| crystal | symmetry | system | method | result |
|---|---|---|---|---|
| ZnPd2Mo | P4/mmm, tetragonal | - | r2SCAN meta-GGA | bulk modulus 197 GPa |
| Ca2Au2Pb | P4/mbm | - | r2SCAN meta-GGA | closest Au–Au contact distance 2.81 Å; shortest Ca–Au bond length 3.01 Å; shortest Au–Pb bond length 3.21 Å |
| MnEr6Te2 | P-62m, hexagonal | - | r2SCAN+rVV10 | magnetic moment at the manganese sites with 4f moments omitted 3.33 Bohr magnetons |
| PdPbCsF6 | Imma, orthorhombic | - | r2SCAN shifted to the HSE06 gap | refractive index along the a axis at 589 nm 1.72; refractive index nb at 589 nm 2.03; nc(589 nm) 1.73 |
| SnPt2 | I4/mmm, tetragonal | - | r2SCAN meta-GGA | imaginary dielectric function ε2 (interband only) at 0.5 eV 26; imaginary dielectric function ε2 (interband only) at 0.75 eV 19; imaginary dielectric function ε2 (interband only) at 1 eV 11; imaginary dielectric function ε2 (interband only) at 1.25 eV 8.6; imaginary dielectric function ε2 (interband only) at 1.5 eV 9.4; imaginary dielectric function ε2 (interband only) at 2 eV 14 |
| NiGeSbO6 | P-31c | 121Sb Mössbauer spectrum | r2SCAN meta-GGA | Sb isomer shift relative to InSb 7.76 mm/s; Sb quadrupole interaction eQV_zz -3.30 mm/s; Vzz at the Sb nucleus 7.53 ×10²¹ V/m²; Sb-site field-gradient asymmetry parameter 0.80 |
| UScO4 | P21/c, monoclinic | - | r2SCAN+U | shortest Sc–O bond length 2.08 Å; shortest U–O bond length 2.10 Å |
| NbLiRb2Cl6 | C2/m, monoclinic | - | r2SCAN+rVV10 | avg. Bader vol. (Rb) 27.6 Å^3; avg. Bader vol. (Li) 3.5 Å^3; avg. Bader vol. (Nb) 13.7 Å^3; avg. Bader vol. (Cl) 30.3 Å^3 |